{"formula": "Fe2CoPt", "sg": "Pmmm", "xc": "PET-OMat-S (machine-learned potential)", "remark": "doubtful: it relaxed to a cell whose proportions differ from the given one's by over 8%", "arithmetic mean of the Voigt and Reuss shear moduli [GPa]": 55.41, "Hill-averaged Young's modulus [GPa]": 151.1, "ν_VRH": 0.363, "polycrystalline longitudinal sound velocity [km s⁻¹]": 4.658, "shear sound speed (polycrystalline) [km s⁻¹]": 2.157, "θ_D^el [K]": 309.6}
{"formula": "Ca4CBr4", "sg": "I4/mmm", "xc": "PET-MAD-S 1.6+D3(BJ) (machine-learned potential)", "arithmetic mean of the Voigt and Reuss shear moduli [GPa]": 26.96, "Hill-averaged Young's modulus [GPa]": 67.79, "elastic stiffness constant C11 [GPa]": 85.60, "elastic stiffness constant C12 [GPa]": 21.74, "elastic stiffness constant C13 [GPa]": 36.36, "elastic stiffness constant C33 [GPa]": 60.04}
{"formula": "wurtzite gallium phosphide", "xc": "LDA", "arithmetic mean of the Voigt and Reuss shear moduli [GPa]": 55.21, "Hill-averaged Young's modulus [GPa]": 137.5, "elastic stiffness constant C11 [GPa]": 171.2, "elastic stiffness constant C12 [GPa]": 57.48, "elastic stiffness constant C13 [GPa]": 38.19, "experiment": "GaP (F-43m): Young's modulus 142 GPa; GaP (zincblende, F-43m): shear modulus 58 GPa (isotropic polycrystal average)"}
{"formula": "Co2Fe3", "sg": "C2/m, monoclinic", "xc": "PET-OMat-S (machine-learned potential)", "arithmetic mean of the Voigt and Reuss shear moduli [GPa]": 88.91, "Hill-averaged Young's modulus [GPa]": 228.1}
{"formula": "AsGa3PSb", "sg": "Imm2, orthorhombic", "xc": "PBEsol", "arithmetic mean of the Voigt and Reuss shear moduli [GPa]": 40.19, "Hill-averaged Young's modulus [GPa]": 100.4, "ν_VRH": 0.248, "hardness (Vickers, empirical estimate) [GPa]": 6.069, "polycrystalline longitudinal sound velocity [km s⁻¹]": 4.841}
{"formula": "Cu6SnMoS8", "sg": "Pm", "xc": "PET-MAD-S 1.6 (machine-learned potential)", "arithmetic mean of the Voigt and Reuss shear moduli [GPa]": 25.03, "Hill-averaged Young's modulus [GPa]": 67.73, "ν_VRH": 0.353, "polycrystalline longitudinal sound velocity [km s⁻¹]": 4.832, "shear sound speed (polycrystalline) [km s⁻¹]": 2.305, "θ_D^el [K]": 290.4}
{"formula": "Cu2InO4Sc", "sg": "P2/m, monoclinic", "xc": "MACE-MPA-0 (machine-learned potential)", "arithmetic mean of the Voigt and Reuss shear moduli [GPa]": 34.83, "Hill-averaged Young's modulus [GPa]": 95.24, "ν_VRH": 0.367, "polycrystalline longitudinal sound velocity [km s⁻¹]": 5.604, "shear sound speed (polycrystalline) [km s⁻¹]": 2.567, "θ_D^el [K]": 359.2}
{"formula": "BaO6SrZr2", "sg": "Pmm2, orthorhombic", "xc": "SevenNet-0 (machine-learned potential)", "arithmetic mean of the Voigt and Reuss shear moduli [GPa]": 74.73, "Hill-averaged Young's modulus [GPa]": 191.1, "ν_VRH": 0.278, "polycrystalline longitudinal sound velocity [km s⁻¹]": 6.638, "shear sound speed (polycrystalline) [km s⁻¹]": 3.678, "θ_D^el [K]": 493.2}
{"formula": "Cd3Hg3S5Se", "sg": "Cm, monoclinic", "xc": "PET-OMat-S (machine-learned potential)", "arithmetic mean of the Voigt and Reuss shear moduli [GPa]": 16.63, "Hill-averaged Young's modulus [GPa]": 44.88}
{"formula": "Mg3SSe2", "sg": "P-3m1, trigonal", "xc": "PET-MAD-S 1.6 (machine-learned potential)", "arithmetic mean of the Voigt and Reuss shear moduli [GPa]": 48.18, "Hill-averaged Young's modulus [GPa]": 117.5, "elastic stiffness constant C11 [GPa]": 134.8, "elastic stiffness constant C12 [GPa]": 37.63, "elastic stiffness constant C13 [GPa]": 36.79, "elastic stiffness constant C33 [GPa]": 135.8}
{"formula": "Cd6Se7Sn2Te", "sg": "Pm, monoclinic", "xc": "PET-OMAD-S (machine-learned potential)", "arithmetic mean of the Voigt and Reuss shear moduli [GPa]": 25.72, "Hill-averaged Young's modulus [GPa]": 67.42, "ν_VRH": 0.310, "polycrystalline longitudinal sound velocity [km s⁻¹]": 3.677, "shear sound speed (polycrystalline) [km s⁻¹]": 1.927, "θ_D^el [K]": 222.9}
{"formula": "TiCu", "sg": "P-6m2", "xc": "EAM (force field)", "remark": "doubtful: it relaxed to a cell whose proportions differ from the given one's by over 8%", "arithmetic mean of the Voigt and Reuss shear moduli [GPa]": 33.45, "Hill-averaged Young's modulus [GPa]": 89.95, "elastic stiffness constant C11 [GPa]": 137.1, "elastic stiffness constant C12 [GPa]": 93.73, "elastic stiffness constant C13 [GPa]": 55.80, "elastic stiffness constant C33 [GPa]": 184.6, "experiment": "TiCu (amorphous): Young's modulus 98.1 GPa"}